1. Ag4NiPtSe4 (silver nickel platinum selenide) (Cm): PBEsol mean distance from the Ag site to its first shell of neighbours 2.856 Å